Computed values

trigonal ordered Sc<sub>0.5</sub>In<sub>0.5</sub>N (space group No. 156), biaxially strained by +1.5% in the (0001) plane by r2SCAN → atomic volume 15.0 Å³ per atom
hexagonal Nb<sub>3</sub>Te<sub>4</sub> (space group No. 176) by r2SCAN → D(E) averaged from about 0.4 eV below to about 0.4 eV above E<sub>F</sub> 0.417 states/eV per atom, G<sub>VRH</sub> 38.26 GPa, isotropic Young's modulus in the Voigt–Reuss–Hill (VRH) scheme 95.05 GPa, C11 91.12 GPa, C12 32.06 GPa, C13 47.89 GPa
monoclinic GeSi<sub>2</sub>O<sub>6</sub> (space group No. 5) by PBE → E<sub>f</sub> -2.30 eV/atom
orthorhombic ordered Sn<sub>0.1</sub>Ge<sub>0.9</sub> (space group No. 44) by GFN1-xTB (tight binding) → D(E) averaged from about 0.2 eV below to about 0.2 eV above E<sub>F</sub> 0.027 states/eV per atom
Ge2Y2Te5 (space group P-3m1), +1.5% biaxial strain in the (0001) plane by r2SCAN+rVV10 → computed energy gap 0.97 eV
HfSn<sub>2</sub>S<sub>6</sub>, two-dimensional (2D) nanosheet by LDA → computed minimum direct energy gap 1.379 eV
Hf4CN3 (space group C2/m), +3% biaxial strain in the (001) plane by PBE → atomic volume 12.4 Å³ per atom
monoclinic SnSi<sub>2</sub>O<sub>6</sub> (space group No. 5), uniaxially strained by -0.5% along [100] by PBE → largest Si–ligand distance in the first coordination shell 1.641 Å, average Poisson strain 0.128 %